First-principles data

Crystal  Space group  Theory  Arithmetic mean of the Voigt and Reuss shear moduli [GPa]  Young's modulus E in the Hill approximation [GPa]  Stiffness matrix element C11 [GPa]  Stiffness matrix element C12 [GPa]  Stiffness matrix element C13 [GPa]  Stiffness matrix element C33 [GPa]
Al$_{2}$BiLaO$_{6}$  P4/mmm  SevenNet-0 (machine-learned potential)  108.1  274.3  309.8  136.3  138.8  331.9